(110)-oriented D03 W3Ta surface, W3Ta termination above W3Ta | r2SCAN meta-GGA | tensile surface stress averaged over directions 4.6 N/m
SiSe2 (P21/c), boron atom occupying a silicon lattice site (B_Si), 4e site (0.36, 0.2, 0.36) | r²SCAN+rVV10 with HSE06 band edges | emission width at 300 K (electron capture at charge 0) 0.40 eV
Pb3GeO5 (P21), self-trapped electron | r2SCAN meta-GGA (remark: no self-trapped carrier was found) | trapping energy 0.00 eV
(110)-oriented Nowotny–Juza CdLiAs surface, CdLiAs termination above CdLiAs | r2SCAN meta-GGA | surface energy 0.58 J/m2